Calculated properties

At the PBEsol+D3(BJ) level, ZnTe (zinc telluride) (P6_422, No. 181) (-2.4% uniaxial strain along [1-100]) shows a calculated lowest direct bandgap of 0.545 eV. Experimentally, unstrained ZnTe (F-43m) has a band gap of 2.26 eV (298 K). At the DD-RSH-CAM level, BaGe2Te3 (P-3m1, No. 164) shows a calculated lowest direct bandgap of 1.431 eV. At the WC level, TlLiKSb (R3m, No. 160) (on the lattice of RbLiTlSb) shows a calculated lowest direct bandgap of 0.965 eV. At the HSE level, Ga2B4As3Sb3 (P3m1, No. 156) shows a calculated lowest direct bandgap of 0.861 eV and a reciprocal of the direction-averaged inverse hole effective mass of 0.208 m0. At the HSE level, TaNa7O6 (R3, No. 146) shows a calculated lowest direct bandgap of 4.436 eV. At the HSE level, ScY3O6 (R-3, No. 148) (+2% uniaxial strain along [11-20], other dimensions held) shows a calculated lowest direct bandgap of 6.102 eV. At the r2SCAN+D4 level, Al3P2As (I-4m2) shows a calculated lowest direct bandgap of 2.207 eV. According to DSH, NaLiZnO2 (P3m1) has a calculated lowest direct bandgap of 4.895 eV.